Computed values

Crystal & Symmetry & System & Theory & Result \\
\hline
SrN & C2/m & (110)-oriented surface, 9.0-Å-thick slab & DFT (PBEsol) & work function Φ 2.15 eV \\
Ge$_5$Si$_2$C$_9$ & Pm & Li-on-Si substitution ($\mathrm{Li_{Si}}$) (next to 1 C), dopant: Li, 12.5% & BEEF-vdW & density of electronic states g(E) within roughly 0.4 eV on either side of the Fermi level 0.159 states/eV per atom \\
Ti$_4$TaRu$_3$Cu$_2$ & Cm & neutral antisite Ru on the Ti sublattice ($\mathrm{Ru_{Ti}}$) (site 3 of 4), 30-atom supercell & r²SCAN+SOC & density of electronic states g(E) within roughly 0.4 eV on either side of the Fermi level 0.646 states/eV per atom \\
Li4SSe & P4/mmm & neutral Se interstitial, 48-atom cell & DD-RSH-CAM & calculated largest energy gap near the Fermi level 4.180 eV; calculated energy gap between occupied and unoccupied states 4.180 eV \\